First-principles data

Formula; Space group; Method; Result; experimental value
ErK3Sb2O6; P-3m1; r2SCAN shifted to the HSE06 gap; "long-wavelength refractive index 1.86; high-frequency dielectric constant 3.45; refractive index at a wavelength of 589 nm 1.91; birefringence in the long-wavelength limit 0.077; birefringence Δn at 589 nm 0.098; Vd 21"; -
ThCs2Br6; P-3m1; r2SCAN+rVV10 shifted to the HSE06 gap; "long-wavelength refractive index 1.82; high-frequency dielectric constant 3.30; refractive index at a wavelength of 589 nm 1.85; birefringence in the long-wavelength limit 0.017; birefringence Δn at 589 nm 0.019; Vd 31"; -
ZnMgSe2; P3m1; r2SCAN+rVV10 shifted to the HSE06 gap; "long-wavelength refractive index 2.27; high-frequency dielectric constant 5.16; refractive index at a wavelength of 589 nm 2.39; birefringence in the long-wavelength limit 0.006; birefringence Δn at 589 nm 0.019; Vd 12"; -
Cr2Ge2O7; C2/m; r2SCAN+U shifted to the HSE06 gap; "long-wavelength refractive index 1.93; high-frequency dielectric constant 3.71; refractive index at a wavelength of 589 nm 1.97; birefringence in the long-wavelength limit 0.097; birefringence Δn at 589 nm 0.103; Vd 33"; -
TiSc2FeO6; P1; r2SCAN+U shifted to the HSE06 gap; "long-wavelength refractive index 2.18; high-frequency dielectric constant 4.77; refractive index at a wavelength of 589 nm 2.28; birefringence in the long-wavelength limit 0.065; birefringence Δn at 589 nm 0.074; E_onset (direct absorption, α = 1/μm) 2.64 eV"; -
Pd3CuF9; Cc; r2SCAN shifted to the HSE06 gap; "long-wavelength refractive index 2.00; high-frequency dielectric constant 3.99; refractive index at a wavelength of 589 nm 2.26; birefringence in the long-wavelength limit 0.155; birefringence Δn at 589 nm 0.234; E_onset (direct absorption, α = 1/μm) 2.52 eV"; -
C6H4BrClO; P21/c; r2SCAN+rVV10 shifted to the HSE06 gap; "long-wavelength refractive index 1.81; high-frequency dielectric constant 3.29; refractive index at a wavelength of 589 nm 1.86; birefringence in the long-wavelength limit 0.339; birefringence Δn at 589 nm 0.377; Vd 23"; -
CrHo2S4; Pca21; r2SCAN shifted to the HSE06 gap; "long-wavelength refractive index 2.77; high-frequency dielectric constant 7.65; refractive index at a wavelength of 589 nm 2.83; birefringence in the long-wavelength limit 0.341; birefringence Δn at 589 nm 1.551; E_onset (direct absorption, α = 1/μm) 1.53 eV"; -
GaTlNa2Br4; P2/m; r2SCAN+rVV10 shifted to the HSE06 gap; "long-wavelength refractive index 2.01; high-frequency dielectric constant 4.03; refractive index at a wavelength of 589 nm 2.09; birefringence in the long-wavelength limit 0.063; birefringence Δn at 589 nm 0.075; Vd 17"; -
MnCe2O4; Fd-3m; r2SCAN+U shifted to the HSE06 gap; "long-wavelength refractive index 2.01; high-frequency dielectric constant 4.04; refractive index at a wavelength of 589 nm 2.14; E_onset (direct absorption, α = 1/μm) 1.94 eV; calculated excess of the optical onset over the energy gap 0.05 eV; E_onset (direct absorption, α = 10/μm) 5.15 eV"; -
Ac2TlK3O6; C2/m; r2SCAN shifted to the HSE06 gap; "long-wavelength refractive index 1.93; high-frequency dielectric constant 3.74; refractive index at a wavelength of 589 nm 2.00; birefringence in the long-wavelength limit 0.103; birefringence Δn at 589 nm 0.124; Vd 16"; -
C4H8CuO6; P-1; r2SCAN+rVV10 shifted to the HSE06 gap; "long-wavelength refractive index 1.57; high-frequency dielectric constant 2.47; refractive index at a wavelength of 589 nm 1.59; birefringence in the long-wavelength limit 0.059; birefringence Δn at 589 nm 0.057; Vd 43"; -
Mn4La2Ra2O11; Cmmm; r2SCAN+U shifted to the HSE06 gap; "long-wavelength refractive index 2.32; high-frequency dielectric constant 5.40; refractive index at a wavelength of 589 nm 2.55; birefringence in the long-wavelength limit 0.102; birefringence Δn at 589 nm 0.180; E_onset (direct absorption, α = 1/μm) 2.47 eV"; -
Mn3SnP6O24; P1; r2SCAN+U shifted to the HSE06 gap; "long-wavelength refractive index 2.85; high-frequency dielectric constant 8.13; refractive index at a wavelength of 589 nm 2.13; birefringence in the long-wavelength limit 0.593; birefringence Δn at 589 nm 1.048; E_onset (direct absorption, α = 1/μm) 0.79 eV"; -
Pb2CaRb3Cl9; P-3m1; r2SCAN shifted to the HSE06 gap+SOC; "long-wavelength refractive index 1.79; high-frequency dielectric constant 3.21; refractive index at a wavelength of 589 nm 1.86; birefringence in the long-wavelength limit 0.007; birefringence Δn at 589 nm 0.007; Vd 15"; -
NbCrCa2O6; I4/m; r2SCAN+U shifted to the HSE06 gap; "long-wavelength refractive index 2.15; high-frequency dielectric constant 4.64; refractive index at a wavelength of 589 nm 2.22; birefringence in the long-wavelength limit 0.029; birefringence Δn at 589 nm 0.031; Vd 24"; -
NaPuWO8S; I-4; r2SCAN shifted to the HSE06 gap; "long-wavelength refractive index 1.83; high-frequency dielectric constant 3.34; refractive index at a wavelength of 589 nm 1.85; birefringence in the long-wavelength limit 0.025; birefringence Δn at 589 nm 0.030; Vd 42"; -
PtZnNa2O4; P2/m; r2SCAN shifted to the HSE06 gap; "long-wavelength refractive index 2.10; high-frequency dielectric constant 4.40; refractive index at a wavelength of 589 nm 2.17; birefringence in the long-wavelength limit 0.198; birefringence Δn at 589 nm 0.221; Vd 22"; -
SrBa4Cl10; I4/m; r2SCAN+rVV10 shifted to the HSE06 gap; "long-wavelength refractive index 1.70; high-frequency dielectric constant 2.88; refractive index at a wavelength of 589 nm 1.72; birefringence in the long-wavelength limit 0.000; birefringence Δn at 589 nm 0.000; Vd 48"; -
CaCs2P2O6; R-3m; r2SCAN shifted to the HSE06 gap; "long-wavelength refractive index 1.72; high-frequency dielectric constant 2.94; refractive index at a wavelength of 589 nm 1.73; birefringence in the long-wavelength limit 0.012; birefringence Δn at 589 nm 0.011; Vd 60"; -
K2TlGa3F12; R-3m; r2SCAN shifted to the HSE06 gap; "long-wavelength refractive index 1.50; high-frequency dielectric constant 2.24; refractive index at a wavelength of 589 nm 1.51; birefringence in the long-wavelength limit 0.020; birefringence Δn at 589 nm 0.022; Vd 55"; -
Al2AmSi2O8; P-3c1; r2SCAN shifted to the HSE06 gap; "long-wavelength refractive index 1.64; high-frequency dielectric constant 2.68; refractive index at a wavelength of 589 nm 1.67; birefringence in the long-wavelength limit 0.005; birefringence Δn at 589 nm 0.002; E_onset (direct absorption, α = 1/μm) 3.67 eV"; -
double perovskite NbEuBa2O6; Fm-3m; r2SCAN shifted to the HSE06 gap; "long-wavelength refractive index 1.96; high-frequency dielectric constant 3.85; refractive index at a wavelength of 589 nm 2.00; Vd 36; E_onset (direct absorption, α = 1/μm) 3.92 eV; calculated excess of the optical onset over the energy gap 0.17 eV"; -
PdZn3K4F12; Im-3m; r2SCAN shifted to the HSE06 gap; "long-wavelength refractive index 1.52; high-frequency dielectric constant 2.31; refractive index at a wavelength of 589 nm 1.54; Vd 47; E_onset (direct absorption, α = 1/μm) 4.01 eV; calculated excess of the optical onset over the energy gap 0.10 eV"; -
GaTlCs2Cl6; Fm-3m; r2SCAN+rVV10 shifted to the HSE06 gap; "long-wavelength refractive index 1.85; high-frequency dielectric constant 3.43; refractive index at a wavelength of 589 nm 1.91; Vd 19; E_onset (direct absorption, α = 1/μm) 3.97 eV; calculated excess of the optical onset over the energy gap 0.74 eV"; -
Au3Rb2CsP2; R-3m; r2SCAN+rVV10 shifted to the HSE06 gap; "long-wavelength refractive index 2.71; high-frequency dielectric constant 7.35; refractive index at a wavelength of 589 nm 3.30; birefringence in the long-wavelength limit 0.218; birefringence Δn at 589 nm 0.577; E_onset (direct absorption, α = 1/μm) 1.97 eV"; -
InLiSe2; Pna21; r2SCAN+rVV10 shifted to the HSE06 gap; "long-wavelength refractive index 2.33; high-frequency dielectric constant 5.41; refractive index at a wavelength of 589 nm 2.49; birefringence in the long-wavelength limit 0.016; birefringence Δn at 589 nm 0.020; E_onset (direct absorption, α = 1/μm) 2.70 eV"; refractive index 2.4118 (single crystal, at 600 nm, least principal value, as-grown crystal, n_X)
Cs3AlH6; Fm-3m; r2SCAN shifted to the HSE06 gap; "long-wavelength refractive index 1.81; high-frequency dielectric constant 3.26; refractive index at a wavelength of 589 nm 1.85; Vd 23; E_onset (direct absorption, α = 1/μm) 4.12 eV; calculated excess of the optical onset over the energy gap 0.69 eV"; -
Tl2HfI6; R-3; r2SCAN+rVV10 shifted to the HSE06 gap; "long-wavelength refractive index 2.34; high-frequency dielectric constant 5.49; refractive index at a wavelength of 589 nm 2.54; birefringence in the long-wavelength limit 0.089; birefringence Δn at 589 nm 0.126; Vd 7.8"; -
C4H12F6N10Si; P-1; r2SCAN+rVV10 shifted to the HSE06 gap; "long-wavelength refractive index 1.60; high-frequency dielectric constant 2.56; refractive index at a wavelength of 589 nm 1.62; birefringence in the long-wavelength limit 0.279; birefringence Δn at 589 nm 0.298; Vd 44"; -
BeHgS2; Cm; r2SCAN shifted to the HSE06 gap; "long-wavelength refractive index 2.54; high-frequency dielectric constant 6.44; refractive index at a wavelength of 589 nm 2.78; birefringence in the long-wavelength limit 0.182; birefringence Δn at 589 nm 0.205; E_onset (direct absorption, α = 1/μm) 2.19 eV"; -
MgCa2BaSi2O8; P-3; r2SCAN shifted to the HSE06 gap; "long-wavelength refractive index 1.74; high-frequency dielectric constant 3.04; refractive index at a wavelength of 589 nm 1.76; birefringence in the long-wavelength limit 0.029; birefringence Δn at 589 nm 0.030; Vd 61"; -